First-principles data

Q: What does optPBE-vdW give for a (010)-oriented surface of orthorhombic BiFrPb (space group Imm2, no. 44) (film 14.3 angstroms in thickness)?
A: The ionization energy is 3.58 eV.